Simulation summary

Task: estimate the LDA result for a (100) slab of Fe₂CoNi (Imm2) (7.4 Å thick) (remark: doubtful: it includes the strain energy of another functional's geometry).
Answer: surface formation energy 2.88 J m-2

Q: What does PET-OMAD-S (machine-learned potential) give for Zn₄S₃O (Pm-3m) (remark: doubtful: the cell and its end members may not have kept one structure)?
A: The E_mix (ref. ZnO and ZnS, both Fm-3m) is 154.4 meV/atom.